Calculated properties

compound & symmetry & case & functional & remark & result \\
\hline
Zr3AlC2 MAX phase & P63/mmc & In substituting for Zr (6-fold site), 1 in 18 & r2SCAN-L & - & DOS near E$_F$ (about ±0.4 eV) 0.305 states/eV per atom \\
Cl$_2$F$_2$Fr$_2$Hg & I4/mmm, no. 139 & - & DFT-PBEsol & - & electron band mass 0.49 m_0 \\
PtSnSe & - & (100) film, about 9 Å thick, with Ge for the outermost Sn & DFT-HSE06 & - & calculated direct band gap 0.574 eV \\
Ag3Cu & P4/nmm & (100) surface, 5.7 Å film & r2SCAN+D3(BJ)-ATM & - & surface energy per unit area 1.35 J/m^2 \\
rhombohedral perovskite lanthanum gallate & - & neutral lanthanum-on-gallium antisite ($\mathrm{La_{Ga}}$), 30-atom simulation cell & DFT-r2SCAN & - & average displacement of first-nearest-neighbor atoms away from the defect site 0.229 Å; largest displacement of a host atom 0.663 Å \\
Li4OsH6 & R-3c & neutral Os vacancy, 44-atom cell & DD-RSH-CAM & doubtful & calculated maximum bandgap in the neighbourhood of the Fermi energy 2.437 eV; calculated E$_{gap}$ (HOMO-LUMO) 2.437 eV \\
Cr$_2$MnV & I4/mmm, no. 139 & (100) slab, 4.0 Å thick film & DFT-HSE06 & - & calculated band-gap energy 0.00 eV \\
N$_3$Ti$_2$W$_2$ & I4/mmm, no. 139 & neutral titanium-site vacancy ($\mathrm{V_{Ti}}$), 35-atom simulation cell & DFT-r2SCAN & - & DOS near E$_F$ (about ±0.4 eV) 0.374 states/eV per atom \\